With r²SCAN+rVV10, we obtain for an N atom (bonded to 3 H, and to Ti of the surface) of intact adsorbed NH3 on pristine (101) facet of anatase TiO₂ (adsorbed at an areal density of 0.86/nm²) a shortest N–H bond length of 1.01 angstrom, a longest N–H bond length of 1.02 angstrom, a bond length between adsorbate N and surface Ti of 2.26 angstrom and a z − z(top heavy atom of the adsorbate-free surface) of 1.3 angstrom.